{"formula": "β′-AgZn", "xc": "r2SCAN", "elastic shear modulus [GPa]": 27, "Young's modulus (Y) [GPa]": 74}
{"formula": "orthorhombic PbZrO3 (lead(II) zirconate)", "sg": "Pbam", "case": "copper in an interstitial position (Cu_i)", "xc": "the study of a defect (r2SCAN, against HSE06's band edges)", "ΔHf of the defect at EF = E_VBM + Eg/2 in its most favorable growth limit [eV]": 1.31, "interstitial formation energy at mid-gap (elemental reference) [eV]": 1.31}